r2SCAN+rVV10 predicts that an unsupported (111) nanosheet comprising 5 cationic layers of orthorhombic Pca21-ZrO$_2$ (bulk P along [001], H$_2$O surface density of 6 per 46 Å² on each of the two faces) (remark: not checked against measurements) has an average Bader charge of H$_2$O coordinated to 1 cation on the positively polarized surface of -0.03 e.